DFT results

| Compound | Case | Method | Remark | Result |
|---|---|---|---|---|
| amorphous In-Zn oxide (In:Zn = 1:5) | O atom (bonded to 1 In and 3 Zn; 3.10 Å from the defect) at an O vacancy (charge +2; the missing O was bonded to 4 Zn; nearest metals Zn at 1.9 Å, Zn at 2.0 Å, Zn at 2.1 Å, Zn at 2.9 Å and Zn at 3.3 Å) | HSE06 on r2SCAN geometries | such values missed their lab check; a learned potential made the glass | C_Q(¹⁷O) 0.83 MHz |
| amorphous ternary oxide containing gallium and zinc in a mole ratio of 5 to 1 | O atom (bonded to 1 Ga and 2 Zn at 1.81 to 2.13 Å), quenched, defect-free, sample ID 5 | r2SCAN with semicore states | such values missed their lab check; a learned potential made the glass | C_Q(¹⁷O) 4.86 MHz |
| amorphous ternary oxide containing gallium and zinc in a mole ratio of 2 to 1 | O atom (bonded to 2 Ga and 1 Zn at 1.85 to 1.99 Å), quenched, defect-free, sample ID 8 | LAK on r2SCAN geometries | such values missed their lab check; a learned potential made the glass; the sign means little, as η is near 1 | C_Q(¹⁷O) -5.45 MHz |
| amorphous Ga-Zn oxide (Ga:Zn = 1:5) | O atom (bonded to 4 Zn at 1.93 to 2.09 Å), defect-free, quenched sample 7 | r2SCAN with semicore states | such values missed their lab check; a learned potential made the glass | C_Q(¹⁷O) 2.41 MHz |
| Ga2O3 in the amorphous state | O atom (bonded to 3 Ga; 2.73 Å from the defect) at an O vacancy holding one H (charge -1; as H on metal; the missing O was bonded to 3 Ga; nearest metals Ga at 1.9 Å, Ga at 1.9 Å, Ga at 2.0 Å, Ga at 2.6 Å and Ga at 3.2 Å) | HSE06 on r2SCAN geometries | such values missed their lab check; a learned potential made the glass; metals trap two of the electrons | C_Q(¹⁷O) 5.28 MHz |
| amorphous ternary oxide containing gallium and zinc in a mole ratio of 1 to 1 | O atom (bonded to 1 Ga and 3 Zn; 2.82 Å from the defect) at an O vacancy holding two H (charge 0; as two H on metals; the missing O was bonded to 2 Ga and 1 Zn; nearest metals Ga at 1.8 Å, Zn at 2.0 Å, Zn at 3.0 Å, Zn at 3.1 Å and Ga at 3.2 Å) | DFT (r2SCAN) | such values missed their lab check; a learned potential made the glass; includes a lasting rearrangement of the glass | C_Q(¹⁷O) -2.80 MHz; asymmetry parameter of the nuclear quadrupole interaction 0.20 |
| amorphous indium gallium zinc oxide with an atomic ratio of In:Ga:Zn = 3:2:1 | O atom (bonded to 4 In; 2.63 Å from the defect) at an O vacancy (charge 0; the missing O was bonded to 4 In; nearest metals In at 1.7 Å, In at 2.1 Å, In at 2.1 Å, In at 2.3 Å and Ga at 3.3 Å) | DFT (r2SCAN) | such values missed their lab check; a learned potential made the glass | C_Q(¹⁷O) 2.55 MHz; asymmetry parameter of the nuclear quadrupole interaction 0.41 |
| amorphous ternary oxide containing indium and gallium in a mole ratio of 1 to 5 | O atom (bonded to 3 Ga; 3.09 Å from the defect) at an O vacancy holding one H (charge -1; as H on metal; the missing O was bonded to 4 Ga; nearest metals Ga at 1.4 Å, Ga at 1.8 Å, Ga at 2.3 Å, Ga at 2.5 Å and Ga at 3.3 Å) | DFT (r2SCAN) | such values missed their lab check; a learned potential made the glass; it may ionize in a larger cell; metals trap two of the electrons, and in HSE06 such forms are almost never as stable as charge +1 | C_Q(¹⁷O) 4.49 MHz; asymmetry parameter of the nuclear quadrupole interaction 0.30 |
| amorphous In-Ga-Zn oxide (In:Ga:Zn = 2:3:1) | O atom (bonded to 2 In and 1 Ga at 1.79 to 2.19 Å), defect-free, quenched sample 7 | LAK on r2SCAN geometries | such values missed their lab check; a learned potential made the glass | C_Q(¹⁷O) 5.79 MHz |
| amorphous In-Ga-Zn oxide (In:Ga:Zn = 1:1:4) | O atom (bonded to 1 In, 1 Ga and 1 Zn; 3.47 Å from the defect) at an O vacancy holding one H (charge -1; as H on metal; the missing O was bonded to 1 Ga and 2 Zn; nearest metals Zn at 1.4 Å, Ga at 1.8 Å, Zn at 2.0 Å, Zn at 3.4 Å and In at 3.6 Å) | LAK on r2SCAN geometries | such values missed their lab check; a learned potential made the glass; it may ionize in a larger cell; metals trap two of the electrons, and in HSE06 such forms are almost never as stable as charge +1 | C_Q(¹⁷O) -3.09 MHz |
| amorphous indium gallium zinc oxide with an atomic ratio of In:Ga:Zn = 2:1:3 | O atom (bonded to 2 In, 1 Ga and 1 Zn; to 1 In, 1 Ga and 1 Zn without the defect; 3.48 Å from the defect) at interstitial H (charge +1; as a hydroxyl; nearest metals Ga at 2.2 Å, Zn at 2.4 Å, Zn at 2.6 Å, Ga at 2.9 Å and In at 2.9 Å) | HSE06 on r2SCAN geometries | such values missed their lab check; a learned potential made the glass | C_Q(¹⁷O) -4.11 MHz |
| amorphous In-Zn oxide (In:Zn = 5:1) | O atom (bonded to 3 In and 1 Zn; 2.91 Å from the defect) at an O vacancy with one H 4.1 Å away (charge +1; as H on metal; the missing O was bonded to 4 In; the metals nearest to the vacant site are In at 2.2 Å, In at 2.3 Å, In at 2.5 Å, In at 2.7 Å and Zn at 2.9 Å) | DFT (r2SCAN) | such values missed their lab check; a learned potential made the glass | C_Q(¹⁷O) 5.11 MHz; asymmetry parameter of the nuclear quadrupole interaction 0.21 |
| amorphous ternary oxide containing indium and gallium in a mole ratio of 2 to 1 | O atom (bonded to 4 In; 2.86 Å from the defect) at an O vacancy holding one H (charge +1; as H on metal; the missing O was bonded to 4 In; nearest metals In at 2.2 Å, In at 2.2 Å, In at 2.4 Å, In at 2.6 Å and In at 3.6 Å) | HSE06 on r2SCAN geometries | such values missed their lab check; a learned potential made the glass | C_Q(¹⁷O) 3.09 MHz |
| amorphous Ga-Zn oxide (Ga:Zn = 1:2) | O atom (bonded to 1 Ga and 2 Zn; 3.33 Å from the defect) at an O vacancy (charge +2; the missing O was bonded to 2 Ga and 1 Zn; nearest metals Zn at 2.8 Å, Ga at 2.9 Å, Ga at 3.0 Å, Zn at 3.0 Å and Ga at 3.3 Å) | HSE06 on r2SCAN geometries | such values missed their lab check; a learned potential made the glass; includes a lasting rearrangement of the glass | C_Q(¹⁷O) 3.47 MHz |
| amorphous ternary oxide containing indium and gallium in a mole ratio of 1 to 2 | O atom (bonded to 3 Ga; 2.74 Å from the defect) at an O vacancy holding one H (charge +1; as H on metal; the missing O was bonded to 1 In and 3 Ga; nearest metals Ga at 1.9 Å, Ga at 1.9 Å, Ga at 2.4 Å, In at 2.7 Å and Ga at 3.2 Å) | DFT (r2SCAN) | such values missed their lab check; a learned potential made the glass | C_Q(¹⁷O) 5.91 MHz; asymmetry parameter of the nuclear quadrupole interaction 0.20 |
| amorphous In-Zn oxide (In:Zn = 1:3) | O atom (bonded to 3 In; 3.33 Å from the defect) at an O vacancy holding two H (charge 0; as two H on metals; the missing O was bonded to 3 In and 1 Zn; nearest metals In at 1.7 Å, Zn at 2.3 Å, In at 2.4 Å, In at 2.7 Å and In at 3.6 Å) | DFT (r2SCAN) | such values missed their lab check; a learned potential made the glass | C_Q(¹⁷O) 4.75 MHz; asymmetry parameter of the nuclear quadrupole interaction 0.39 |
| amorphous ternary oxide containing indium and gallium in a mole ratio of 1 to 1 | O atom (bonded to 1 In and 2 Ga; 2.92 Å from the defect) at interstitial H (charge +1; as a hydroxyl; nearest metals In at 2.5 Å, In at 2.6 Å, In at 2.7 Å, Ga at 2.8 Å and Ga at 2.8 Å) | DFT (r2SCAN) | such values missed their lab check; a learned potential made the glass; includes a lasting rearrangement of the glass | C_Q(¹⁷O) 6.10 MHz; asymmetry parameter of the nuclear quadrupole interaction 0.16 |
| amorphous indium gallium zinc oxide with an atomic ratio of In:Ga:Zn = 1:3:6 | O atom (bonded to 1 Ga and 3 Zn at 1.90 to 2.12 Å), quenched, defect-free, sample ID 7 | r2SCAN with semicore states | such values missed their lab check; a learned potential made the glass | C_Q(¹⁷O) 1.28 MHz |
| amorphous indium gallium zinc oxide with an atomic ratio of In:Ga:Zn = 1:4:1 | O atom (bonded to 1 In and 2 Ga; 2.88 Å from the defect) at an O vacancy holding one H (charge -1; as H on metal; the missing O was bonded to 1 In and 3 Ga; nearest metals Ga at 1.8 Å, Ga at 2.0 Å, In at 2.5 Å, Ga at 2.5 Å and Ga at 3.1 Å) | HSE06 on r2SCAN geometries | such values missed their lab check; a learned potential made the glass; metals trap two of the electrons, and in HSE06 such forms are almost never as stable as charge +1 | C_Q(¹⁷O) 6.44 MHz |
| InGaZnO4 in the amorphous state | O atom (bonded to 2 In and 1 Ga; 3.81 Å from the defect) at an O vacancy with one H 2.2 Å away (charge -1; as H on metal; the missing O was bonded to 1 Ga and 2 Zn; the metals nearest to the vacant site are Zn at 1.6 Å, Ga at 1.7 Å, Zn at 1.7 Å, Zn at 2.7 Å and Zn at 3.3 Å) | LAK on r2SCAN geometries | such values missed their lab check; a learned potential made the glass; it may ionize in a larger cell; metals trap two of the electrons, and in HSE06 such forms are almost never as stable as charge +1 | C_Q(¹⁷O) 4.48 MHz |
| amorphous In-Ga-Zn oxide (In:Ga:Zn = 5:1:6) | O atom (bonded to 4 In; 3.08 Å from the defect) at an O vacancy holding two H (charge 0; as two H on metals; the missing O was bonded to 1 In and 2 Zn; nearest metals Zn at 1.9 Å, In at 2.1 Å, Zn at 2.1 Å, Zn at 2.8 Å and Zn at 3.0 Å) | HSE06 on r2SCAN geometries | such values missed their lab check; a learned potential made the glass; includes a lasting rearrangement of the glass | C_Q(¹⁷O) -2.10 MHz |
| In2O3 in the amorphous state | O atom (bonded to 4 In at 2.16 to 2.22 Å), quenched, defect-free, sample ID 6 | r2SCAN with semicore states | such values missed their lab check; a learned potential made the glass | C_Q(¹⁷O) 1.80 MHz |
| amorphous indium gallium zinc oxide with an atomic ratio of In:Ga:Zn = 1:2:1 | O atom (bonded to 3 Ga; 3.06 Å from the defect) at an O vacancy holding one H (charge -1; as H on metal; the missing O was bonded to 1 In and 2 Ga; nearest metals Ga at 1.7 Å, Ga at 2.1 Å, Ga at 2.5 Å, In at 3.2 Å and In at 3.4 Å) | DFT (r2SCAN) | such values missed their lab check; a learned potential made the glass; metals trap two of the electrons, and in HSE06 such forms are almost never as stable as charge +1; includes a lasting rearrangement of the glass | C_Q(¹⁷O) 5.91 MHz; asymmetry parameter of the nuclear quadrupole interaction 0.83 |
| amorphous indium gallium zinc oxide with an atomic ratio of In:Ga:Zn = 1:3:2 | O atom (bonded to 2 Ga and 1 Zn; 3.52 Å from the defect) at an O vacancy (charge 0; the missing O was bonded to 2 Ga and 2 Zn; nearest metals Zn at 1.5 Å, Ga at 1.5 Å, Zn at 2.3 Å, Ga at 2.3 Å and Ga at 3.5 Å) | HSE06 on r2SCAN geometries | such values missed their lab check; a learned potential made the glass | C_Q(¹⁷O) 4.56 MHz |